According to LAK on r2SCAN geometries, an H atom (neighbours Ga at 1.63 Å (which has 3 O), Zn at 1.84 Å (4 O); nearest O at 2.48 and 2.50 Å) at an O vacancy holding one H (charge -1; as H on metal; the missing O was bonded to 1 In, 1 Ga and 1 Zn; nearest metals In at 1.5 Å, Ga at 1.7 Å, Zn at 1.9 Å, Zn at 3.4 Å and Zn at 3.4 Å) in amorphous InGaZnO4 of low density (5.24 g/cm³) (remark: such values missed their lab check, which had only other elements; a learned potential made the glass; metals trap two of the electrons, and in HSE06 such forms are almost never as stable as charge +1) has a ²H C_Q of 0.049 MHz and a quadrupolar asymmetry parameter ηQ of 0.50.